Crystal & Space group & Functional & Result \\
\hline
Cu$_{2}$MgSiTeSe$_{3}$ & Cm & HSE06 & computed min. direct gap 1.78 eV \\
Rb$_{2}$K$_{2}$ZrPo$_{4}$ & Pnma & r2SCAN & E$_{form}$ -1.06 eV per atom \\
RuAl$_{2}$Si & P6$_{3}$/mmc & r2SCAN & net spin moment 0.00 Bohr magnetons per atom \\
HfFe$_{7}$Co$_{8}$ & Pm-3m & r2SCAN & volume 12.0 A^3/atom \\
FePdPt & C2/m & r2SCAN & calculated density 13.74 g/cm3; formation energy with respect to competing phases 7 meV/atom; crystal binding energy relative to isolated atoms 5.06 eV per atom; electronic DOS g(E$_{F}$) 0.54 per eV per atom \\
Si$_{3}$O$_{5}$NH & Cm & r2SCAN+rVV10 & calculated density 1.84 g/cm3; formation energy with respect to competing phases 36 meV/atom; crystal binding energy relative to isolated atoms 6.05 eV per atom \\
NaRh$_{2}$NbO$_{6}$ & P6$_{3}$/m & r2SCAN & volume 11.4 A^3/atom \\
SrAg$_{3}$GaSe$_{4}$ & Pnma & r2SCAN & computed min. direct gap 1.06 eV \\
Tl$_{2}$TeO$_{6}$ & P2$_{1}$2$_{1}$2$_{1}$ & HSE06 & Heyd–Scuseria–Ernzerhof (HSE06) bulk modulus B 136 GPa; G$_{HSE06}$ 42 GPa; elastic modulus E at the HSE06 level 115 GPa \\
Co(SO4)F & P-1 & r2SCAN+U+rVV10 & volume 11.6 A^3/atom \\
Fe$_{3}$IrO$_{6}$ & Ia-3 & r2SCAN & net spin moment 0.00 Bohr magnetons per atom \\
K$_{4}$Fe$_{3}$BO$_{8}$ & Cc & r2SCAN+U & net spin moment 0.00 Bohr magnetons per atom \\